When CO adsorbed on a bare GaSb(110) slab (molecular adsorption, coverage 0.63 nm⁻²) is calculated with r²SCAN+rVV10, the net Bader charge of the adsorbate is -0.11 e and the ΔE_vac on adsorption is -0.09 eV.
When one triplet O2 molecule in GeSe₂ glass (bottleneck geometry for a single cell: centre to nearest atom of the empty glass 2.47 Å, shortest guest–glass separation O···Se 3.01 Å) is calculated with r²SCAN+rVV10 (remark: not checked against measurements; a learned potential made the glass; the search can miss sites where the gas takes an electron or reacts; the top is approximate, as no saddle converged), the permeation barrier (highest point on the lowest-barrier path through the glass, relative to the free gas) is 0.40 eV, the bottleneck energy of the easiest diffusion path through the glass, relative to the most stable site is 0.66 eV and the zero-point energy correction to the permeation barrier is 0.02 eV.